Calculations on CF3* on I-precovered Rh(111), 4.0 I nm⁻² (simulation cell of 1.01 nm² in the surface plane) with rev-vdW-DF2 yield a net QTAIM charge on the adsorbate of -0.42 e, an adsorption-induced work function change of 0.37 eV and a wavenumber of the stiffest harmonic adsorbate mode of 956 1/cm.
Calculations on the reaction Si-O + HCl → Si-Cl + H-O of one molecule with one Si-O bond in SiCO glass without hydrogen (carbon content 9 at.%, represented by Si42C10O64) (TS, one site selected for a low TS, site geometry: d(Si–O) = 1.65 Å, ∠Si–O–Si = 92°, neighbors: 3 O + 1 C (attacked Si), 2 Si (leaving O)) with r2SCAN+rVV10 (remark: the glass is a bond-switching model; the highest of 2 saddles) yield an imaginary frequency ω_i of the unstable mode in an otherwise rigid glass of 640 1/cm, a d(Si–O) between the attacked and leaving atoms of 1.74 Å, an internuclear distance r between the attacked silicon and the chlorine of the attacking molecule of 2.58 Å, a distance d(Cl–H) between the molecule's Cl and the H being transferred of 1.60 Å and a d(O_leaving–H_transferred) of 1.17 Å.